{"formula": "BiY2Sb", "sg": "R-3m", "xc": "r2SCAN+rVV10", "volume-specific absorption cross-section σ_abs/V of a small sphere in H₂O (400–700 nm) [μm²/μm³]": 12, "volume-specific absorption cross-section σ_abs/V of a small sphere in H₂O (700–1350 nm) [μm²/μm³]": 4.3}
{"formula": "Pd6ScSi4", "sg": "P-6m2", "xc": "r2SCAN", "volume-specific absorption cross-section σ_abs/V of a small sphere in H₂O (400–700 nm) [μm²/μm³]": 14, "volume-specific absorption cross-section σ_abs/V of a small sphere in H₂O (700–1350 nm) [μm²/μm³]": 6.1}
{"formula": "La2Au2Ge3", "sg": "Cmcm", "xc": "r2SCAN", "volume-specific absorption cross-section σ_abs/V of a small sphere in H₂O (400–700 nm) [μm²/μm³]": 13, "volume-specific absorption cross-section σ_abs/V of a small sphere in H₂O (700–1350 nm) [μm²/μm³]": 4.9}
{"formula": "Co2VPaH6", "sg": "R-3m", "xc": "r2SCAN", "volume-specific absorption cross-section σ_abs/V of a small sphere in H₂O (400–700 nm) [μm²/μm³]": 12, "volume-specific absorption cross-section σ_abs/V of a small sphere in H₂O (700–1350 nm) [μm²/μm³]": 4.9}
{"formula": "Hf3Cu2Zn4", "sg": "C2/m", "xc": "r2SCAN", "volume-specific absorption cross-section σ_abs/V of a small sphere in H₂O (400–700 nm) [μm²/μm³]": 19, "volume-specific absorption cross-section σ_abs/V of a small sphere in H₂O (700–1350 nm) [μm²/μm³]": 6.8}
{"formula": "AlZn2Mo", "sg": "P4/mmm", "xc": "r2SCAN", "volume-specific absorption cross-section σ_abs/V of a small sphere in H₂O (400–700 nm) [μm²/μm³]": 13, "volume-specific absorption cross-section σ_abs/V of a small sphere in H₂O (700–1350 nm) [μm²/μm³]": 8.7}
{"formula": "Ag5Th", "sg": "F-43m", "xc": "r2SCAN", "volume-specific absorption cross-section σ_abs/V of a small sphere in H₂O (400–700 nm) [μm²/μm³]": 22, "volume-specific absorption cross-section σ_abs/V of a small sphere in H₂O (700–1350 nm) [μm²/μm³]": 4.2}
{"formula": "Ti5GaSb3", "sg": "P63/mcm", "xc": "r2SCAN", "volume-specific absorption cross-section σ_abs/V of a small sphere in H₂O (400–700 nm) [μm²/μm³]": 16, "volume-specific absorption cross-section σ_abs/V of a small sphere in H₂O (700–1350 nm) [μm²/μm³]": 5.5}
{"formula": "Sn7Mn8La21C12", "sg": "Fm-3m", "xc": "r2SCAN", "volume-specific absorption cross-section σ_abs/V of a small sphere in H₂O (400–700 nm) [μm²/μm³]": 18, "volume-specific absorption cross-section σ_abs/V of a small sphere in H₂O (700–1350 nm) [μm²/μm³]": 6.3}
{"formula": "Zn5Pt4Y2", "sg": "Fmmm", "xc": "r2SCAN", "volume-specific absorption cross-section σ_abs/V of a small sphere in H₂O (400–700 nm) [μm²/μm³]": 20, "volume-specific absorption cross-section σ_abs/V of a small sphere in H₂O (700–1350 nm) [μm²/μm³]": 5.0}
{"formula": "InAu2Te4", "sg": "I4_1/amd", "xc": "r2SCAN+rVV10", "volume-specific absorption cross-section σ_abs/V of a small sphere in H₂O (400–700 nm) [μm²/μm³]": 16, "volume-specific absorption cross-section σ_abs/V of a small sphere in H₂O (700–1350 nm) [μm²/μm³]": 3.7}
{"formula": "In2Ag9Sr3", "sg": "Immm", "xc": "r2SCAN", "volume-specific absorption cross-section σ_abs/V of a small sphere in H₂O (400–700 nm) [μm²/μm³]": 28, "volume-specific absorption cross-section σ_abs/V of a small sphere in H₂O (700–1350 nm) [μm²/μm³]": 3.5}